Task: estimate the ωB97M-V/C-PCM//B3LYP-D4 result for the oxidation of the Ge–Si bond in the SiGe cluster model Ge(OH)2F-SiH3 by HO2⁻ in water (3 further explicit waters, etchant at 1 mol/L, multistep oxidation) (remark: this method missed its lab check; ωB97M-V's barriers for Ge and SiGe are far above those from measured etch rates).
Answer: Gibbs energy barrier at 25 °C (largest rise from the reactants or any minimum reached first) 86.6 kJ/mol and log10 of the Eyring rate per bond in s⁻¹ (25 °C, 1 mol/L of etchant) -2.4

Task: estimate the r²SCAN-D4/SMD//B3LYP-D4 result for Ga-P bond breaking by H2O in the water-solvated GaCl2(H2O)-PH2 cluster model of GaP (3 further explicit waters, in pure water, hydrolysis) (remark: this method missed its lab check; the metal has fewer neighbors than in many solids, so may react far more easily than its film; the metal may hold too few waters; ωB97M-V's barriers on metals are below measured ones).
Answer: Gibbs energy barrier at 25 °C (largest rise from the reactants or any minimum reached first) 45.6 kJ/mol and log10 of the Eyring rate per bond in s⁻¹ (25 °C, in pure water) 4.8

Q: What does LC-ωPBE-D3(BJ)/SMD//B3LYP-D4 give for Si–H bond rupture in aqueous medium with F⁻ as the etching species (SiGe represented by the cluster Si(GeH3)2(OH)–H) (3 further explicit waters, etchant at 1 mol/L, an alternative to the lowest path found, associative path) (remark: this method missed its lab check)?
A: The Gibbs energy barrier at 25 °C (largest rise from the reactants or any minimum reached first) is 98.4 kJ/mol.

Task: estimate the PBE0-D3(BJ)/SMD//B3LYP-D4 result for SiF3–CH3 + H3O⁺(aq) (Si–C acid hydrolysis, low-k OSG cluster model) (3 further explicit waters, etchant at 1 mol/L, associative path) (remark: this method missed its lab check; probably too high, as the hydronium must stay beside the bond).
Answer: Gibbs energy barrier at 25 °C (largest rise from the reactants or any minimum reached first) 178.3 kJ/mol and log10 of the Eyring rate per bond in s⁻¹ (25 °C, 1 mol/L of etchant) -18.4

Q: What does PBE0-D3(BJ)/SMD//B3LYP-D4 give for the aqueous oxidation of the Si-H bond of Si(SiH3)3-H (a cluster model of silicon) by H2SO5 (3 further explicit waters, etchant at 1 mol/L, its parts already together, one-step oxidation) (remark: this method missed its lab check; B3LYP-D4 and ωB97M-V disagree, so the saddle may be misplaced)?
A: The Gibbs energy barrier at 25 °C (largest rise from the reactants or any minimum reached first) is 108.4 kJ/mol and the log10 of the Eyring rate per bond in s⁻¹ (25 °C, 1 mol/L of preassociated etchant) is -6.2.

Task: estimate the ωB97M-V/SMD//B3LYP-D4 result for the aqueous cleavage of the Sn-O bond of Sn(OH)3-OZn(OH)(H2O)2 (a cluster model of an oxide of In, Ga, Zn or Sn, such as IGZO or ITO) by H2O2 (keeping its O-O bond) (3 further explicit waters, etchant at 1 mol/L, an alternative to the lowest path found, a path on which the metal first binds the new group) (remark: this method missed its lab check; the metal has fewer neighbors than in many solids, so may react far more easily than its film; the metal may hold too few waters; ωB97M-V's barriers on metals are below measured ones; forms with a further bridge, which can be much lower, were left out).
Answer: Gibbs energy barrier at 25 °C (largest rise from the reactants or any minimum reached first) 45.6 kJ/mol

Task: estimate the r²SCAN-D4/SMD//B3LYP-D4 result for H3PO4-mediated Si–O bond scission in the SiO2 model cluster Si(OH)3-OSiF3 in water (3 further explicit waters, etchant at 1 mol/L, associative path) (remark: this method missed its lab check).
Answer: Gibbs energy barrier at 25 °C (largest rise from the reactants or any minimum reached first) 60.4 kJ/mol and log10 of the Eyring rate per bond in s⁻¹ (25 °C, 1 mol/L of etchant) 2.2

Q: What does ωB97M-V/SMD//B3LYP-D4 give for the wet-etch step in which aqueous OH⁻ and N(CH3)4⁺ together break the Si-O bond of the SiO2 model Si(OSiH3)F2-OSiH3 (3 further explicit waters, etchant at 1 mol/L, its parts already together, associative path) (remark: this method missed its lab check)?
A: The Gibbs energy barrier at 25 °C (largest rise from the reactants or any minimum reached first) is 65.6 kJ/mol and the log10 of the Eyring rate per bond in s⁻¹ (25 °C, 1 mol/L of preassociated etchant) is 1.3.

Task: estimate the ωB97M-V/C-PCM//B3LYP-D4 result for the aqueous cleavage of the As-O bond of As(OH)2-OAs(OH)2 (a cluster model of the native oxide of a III-V compound of As) by HF (3 further explicit waters, etchant at 1 mol/L, an alternative to the lowest path found, associative path) (remark: this method missed its lab check).
Answer: Gibbs energy barrier at 25 °C (largest rise from the reactants or any minimum reached first) 73.3 kJ/mol

Task: estimate the LC-ωPBE-D3(BJ)/SMD//B3LYP-D4 result for the aqueous cleavage of the Si-Si bond of Si(OH)3-SiH3 (a cluster model of silicon) by F⁻ (3 further explicit waters, etchant at 1 mol/L, associative path) (remark: this method missed its lab check).
Answer: Gibbs energy barrier at 25 °C (largest rise from the reactants or any minimum reached first) 71.0 kJ/mol and log10 of the Eyring rate per bond in s⁻¹ (25 °C, 1 mol/L of etchant) 0.3

Q: What does LC-ωPBE-D3(BJ)/SMD//B3LYP-D4 give for Si-Si bond cleavage in Si(OH)2F-SiH3 (a cluster model of silicon) by HF2⁻ in aqueous solution (3 further explicit waters, etchant at 1 mol/L, associative path) (remark: this method missed its lab check)?
A: The Gibbs energy barrier at 25 °C (largest rise from the reactants or any minimum reached first) is 87.3 kJ/mol and the log10 of the Eyring rate per bond in s⁻¹ (25 °C, 1 mol/L of etchant) is -2.5.

Q: What does DLPNO-CCSD(T)/CBS//B3LYP-D4 plus ωB97M-V/SMD solvation give for SiGe cluster model GeH2(SiH3)-H undergoing Ge-H oxidation by H2O2 in water (3 further explicit waters, etchant at 1 mol/L, one-step oxidation) (remark: this method missed its lab check; B3LYP-D4 and ωB97M-V disagree, so the saddle may be misplaced; ωB97M-V's barriers for Ge and SiGe are far above those from measured etch rates)?
A: The Gibbs energy barrier at 25 °C (largest rise from the reactants or any minimum reached first) is 139.7 kJ/mol and the log10 of the Eyring rate per bond in s⁻¹ (25 °C, 1 mol/L of etchant) is -11.7.

Task: estimate the ωB97M-V/C-PCM//B3LYP-D4 result for acidic Mo–O hydrolysis (cluster: MoO2(OH)-OMoO2OH, model for: MoO3, etchant: aq. H3O⁺) (3 further explicit waters, etchant at 1 mol/L, hydrolysis) (remark: this method missed its lab check; rough, as its top isn't a saddle; probably too high, as the hydronium must stay beside the bond; the metal has fewer neighbors than in many solids, so may react far more easily than its film; the metal may hold too few waters; ωB97M-V's barriers on metals are below measured ones; forms with a further bridge, which can be much lower, were left out).
Answer: Gibbs energy barrier at 25 °C (largest rise from the reactants or any minimum reached first) 68.4 kJ/mol and log10 of the Eyring rate per bond in s⁻¹ (25 °C, 1 mol/L of etchant) 0.8

Task: estimate the PBE0-D3(BJ)/SMD//B3LYP-D4 result for Ge-H bond cleavage in GeH2(SiH3)-H (SiGe cluster model) by aqueous OH⁻ (3 further explicit waters, etchant at 1 mol/L, an alternative to the lowest path found, direct path with no adduct) (remark: this method missed its lab check; ωB97M-V's barriers for Ge and SiGe are far above those from measured etch rates).
Answer: Gibbs energy barrier at 25 °C (largest rise from the reactants or any minimum reached first) 130.0 kJ/mol

Q: What does PBE0-D3(BJ)/SMD//B3LYP-D4 give for the aqueous cleavage of the Si-Ge bond of Si(OSiH3)(GeH3)2-GeH3 (a cluster model of SiGe under its native oxide) by HF (3 further explicit waters, etchant at 1 mol/L, associative path) (remark: this method missed its lab check; ωB97M-V's barriers for Ge and SiGe are far above those from measured etch rates)?
A: The Gibbs energy barrier at 25 °C (largest rise from the reactants or any minimum reached first) is 86.3 kJ/mol and the log10 of the Eyring rate per bond in s⁻¹ (25 °C, 1 mol/L of etchant) is -2.3.

Q: What does LC-ωPBE-D3(BJ)/SMD//B3LYP-D4 give for Si-Si bond oxidation by H2O2 in water (silicon cluster model Si(SiH3)(OH)F-SiH3) (3 further explicit waters, etchant at 1 mol/L, multistep oxidation) (remark: this method missed its lab check)?
A: The Gibbs energy barrier at 25 °C (largest rise from the reactants or any minimum reached first) is 112.8 kJ/mol and the log10 of the Eyring rate per bond in s⁻¹ (25 °C, 1 mol/L of etchant) is -7.0.